When the surface reaction IrF6_ads → IrF5_ads + F_ads on Ir(211) with 3.7 × 10¹⁴ cm⁻² of preadsorbed Al (supercell area of 1.09 nm²) is calculated with harmonic transition-state theory on RPBE//rev-vdW-DF2 (remark: the surface itself rearranges; it may split as it lands; may be too fast, as any rise to the separated fragments isn't counted), the log10 of the forward rate constant in s⁻¹ (200 °C) is 12.6, the log10 of the forward rate constant in s⁻¹ (300 °C) is 12.6 and the log10 of the forward rate constant in s⁻¹ (400 °C) is 12.6.
When Pca2₁ Hf0.25Zr0.75O2 with 3.12% Ca on cation sites, compensated by vacancies on 1.56% of O sites (σ = 0, one Zr24Hf7CaO63 SQS supercell, coherent polarization reversal with polar/spacer layer exchange) is calculated with PBEsol (remark: the same calculation in r2SCAN+rVV10 missed its lab check; real films switch at far lower fields), the intrinsic coercive field from the path's steepest slope (forward) is 9.3 MV/cm and the intrinsic coercive field from the path's steepest slope (backward) is 8.7 MV/cm.